InGaZnO4 in the amorphous state, Ga atom (bonded to 4 O at 1.82 to 1.88 Å), no defects, quench #2 by HSE06 on r2SCAN geometries (remark: such values missed their lab check; a learned potential made the glass) => ⁷¹Ga quadrupole coupling constant (C_Q) 16.8 MHz
amorphous In-Ga-Zn oxide (In:Ga:Zn = 1:2:1), Ga atom (bonded to 4 O; 2.83 Å from the defect) at interstitial H (charge -1; as a hydroxyl; nearest metals Ga at 2.5 Å, Ga at 2.6 Å, Zn at 2.6 Å, In at 2.8 Å and Ga at 2.8 Å) by r2SCAN meta-GGA (remark: such values missed their lab check; a learned potential made the glass; it may ionize in a larger cell; metals trap two of the electrons, and in HSE06 such forms are almost never as stable as charge +1) => ⁷¹Ga quadrupole coupling constant (C_Q) 22.3 MHz, asymmetry parameter of the nuclear quadrupole interaction 0.36
amorphous Ga2O3, Ga atom (bonded to 5 O; to 4 O without the defect; 3.42 Å from the defect) at an O vacancy (charge 0; the missing O was bonded to 3 Ga; nearest metals Ga at 1.2 Å, Ga at 1.9 Å, Ga at 2.5 Å, Ga at 3.3 Å and Ga at 3.4 Å) by LAK on r2SCAN geometries (remark: such values missed their lab check; a learned potential made the glass; includes a lasting rearrangement of the glass) => ⁷¹Ga quadrupole coupling constant (C_Q) -25.3 MHz
amorphous indium gallium zinc oxide with an atomic ratio of In:Ga:Zn = 1:3:6, Ga atom (bonded to 5 O; 3.49 Å from the defect) at interstitial H (charge -1; as H on metal; nearest metals Ga at 1.6 Å, Zn at 1.9 Å, Ga at 2.5 Å, Zn at 3.2 Å and Zn at 3.5 Å) by HSE06 on r2SCAN geometries (remark: such values missed their lab check; a learned potential made the glass; usually not the lowest form at this charge; the sign means little, as η is near 1) => ⁷¹Ga quadrupole coupling constant (C_Q) -13.0 MHz